First-principles data

PET-MAD-S 1.6 (machine-learned potential) predicts that Ca3CdZn2N2As2 in Pm (remark: doubtful: the cell and its end members may not have kept one structure) has an energy of mixing from Ca2ZnNAs and Cd2ZnNAs in the P21/m structure of -27.63 meV/atom.